First-principles data

formula & space group & system & theory & remark & result \\
\hline
rocksalt ZrN & - & In incorporated on the Zr sublattice (In$_{Zr}$) & DFT-PBEsol & not checked against measurements & isotropic principal value of the elastic dipole (positive if it expands the crystal) 3.3 eV \\
Ni & - & substitutional W (W$_{Ni}$) & RPBE & this method missed its lab check & isotropic principal value of the elastic dipole (positive if it expands the crystal) 4.9 eV \\
Rh & - & substitutional P (P$_{Rh}$) & DFT-r2SCAN & the same calculation in PBEsol missed its lab check & isotropic principal value of the elastic dipole (positive if it expands the crystal) -3.1 eV \\
Al & Fm-3m & W on Al's site & RPBE & the same calculation in PBEsol missed its lab check & isotropic principal value of the elastic dipole (positive if it expands the crystal) -2.5 eV \\
GaP & - & Ga self-interstitial (Ga$_{i}$), ground-state structure at each charge state q & DFT-HSE06 & not checked against measurements & isotropic principal value of the elastic dipole (positive if it expands the crystal) (charge +2, Fermi level at the valence band top) 12.3 eV \\
BN & F-43m & Mn on B's site, in its lowest form at each charge & DD-r²SCAN & not checked against measurements & isotropic principal value of the elastic dipole (positive if it expands the crystal) (charge -1, Fermi level at the valence band top) 30.4 eV \\
InP & - & vacant In site (Va$_{In}$), ground-state structure at each charge state q & DFT-HSE06 & - & isotropic principal value of the elastic dipole (positive if it expands the crystal) (charge -3, Fermi level at the valence band top) -8.2 eV \\
rock-salt TiC & Fm-3m & Si on C's site & DFT-r2SCAN & not checked against measurements & isotropic principal value of the elastic dipole (positive if it expands the crystal) 18.0 eV \\
Au & - & substitutional Sb (Sb$_{Au}$) & DFT-PBEsol & this method missed its lab check & isotropic principal value of the elastic dipole (positive if it expands the crystal) 7.8 eV \\
B2 AlNi & - & vanadium incorporated on the Ni sublattice & DFT-r2SCAN & not checked against measurements & isotropic principal value of the elastic dipole (positive if it expands the crystal) 7.3 eV \\
3C-SiC & #216 & Zn at an interstitial site (Zn$_{i}$), most stable configuration on the diffusion path & DFT-PBEsol & not checked against measurements & isotropic principal value of the elastic dipole (positive if it expands the crystal) (charge +2, Fermi level at the valence band top) 17.1 eV \\
CaF2-type NiSi$_2$ & - & Rh incorporated on the Ni sublattice (Rh$_{Ni}$) & RPBE & not checked against measurements & isotropic principal value of the elastic dipole (positive if it expands the crystal) 4.0 eV \\